Simulation summary

amorphous indium gallium zinc oxide with an atomic ratio of In:Ga:Zn = 3:2:1, In atom (bonded to 5 O; 3.21 Å from the defect) at an O vacancy holding one H (charge +1; as H on metal; the missing O was bonded to 3 In; nearest metals In at 2.0 Å, In at 2.5 Å, In at 3.2 Å, In at 3.3 Å and Ga at 3.5 Å) | r²SCAN (remark: not checked against measurements; a learned potential made the glass; without the cell's charged background, about 0.2 eV higher per unit of positive charge; with the core hole its sign may differ) | initial-state indium 1s core-electron binding energy minus its mean value in the film without defects 0.12 eV | initial-state In 1s core-level binding energy shift relative to the same atom in the defect-free structure -0.06 eV